Formula  Symmetry  Functional  Result
zinc-blende SiC  -  r²SCAN  occupation n_3p per Si atom 2.0; occupation n_2p per C atom 3.8; centroid of the occupied C 2p PDOS (E_VBM = 0) -3.62 eV
Rb4YPu3O12  Immm, No. 71  r2SCAN+U  mean Bader atomic volume of rubidium 22.1 Å3; mean Bader atomic volume of yttrium 12.9 Å3; mean Bader atomic volume of plutonium 14.2 Å3; mean Bader atomic volume of oxygen 14.6 Å3
MgTi5N6  C2/m  r²SCAN  shortest Ti–N distance 2.10 Å; shortest Mg–N distance 2.12 Å
Ag3VSe2S2  Cmm2, No. 35  r2SCAN+rVV10  compression modulus 26 GPa